Calculated properties

SrMg2N2 (P-3m1) by r2SCAN with the gap of HSE06, with independent particles => film's extinction coefficient k at 193 nm 1.26, film's refractive index n at 193 nm 2.31
orthorhombic CuPdO2 (Pmmm, No. 47) by r2SCAN, with independent particles => film's extinction coefficient k at 193 nm 1.68, film's refractive index n at 193 nm 2.00, thickness for an optical density of 3 at 193 nm 63 nm